DFT results

DFT (r2SCAN) predicts that Ru₃Al₂Ge (Cmmm) has a lightness in the CIE L*a*b* color space of 62, a CIE a* of -4, a CIE 1976 b* coordinate of -14 and a metric chroma C*_ab of 14.